Computed values

WTaSTe3 (space group P3m1), at 6 GPa by vdW-DF-C09 → calculated band gap 0.0 eV
Pb2TiZrO6 (space group Fm-3m) by DFT-r2SCAN → calculated band gap 2.8 eV
Na2WO4 (space group Fd-3m), -4.5% uniaxial strain along [111] by r²SCAN0 → calculated band gap 7.8 eV
orthorhombic Ir2W3Ti3 (space group Pmm2, no. 25), (001) in-plane biaxial strain of -1.2% by DFT-PBEsol → calculated band gap 0.0 eV
NbWMo2Te8 (space group P-6m2) by DFT (LDA) → calculated band gap 0.0 eV
orthorhombic NiCoFeMn (space group Pmm2, no. 25) by DFT (LDA) → calculated band gap 0.0 eV
monoclinic NbTaO5 (space group Pm, no. 6) by DFT-PBE → calculated band gap 1.7 eV
cubic BiMg3H3 (space group Pm-3m, no. 221) by TASK → calculated band gap 3.3 eV